Computed values

compound & case & functional & remark & electron affinity [eV] \\
\hline
ordered MoSe$_{0.5}$Te$_{1.5}$ & sheet & HSE06 & doubtful: the k-points may have missed a band edge, or a crossing of bands & 4.38 \\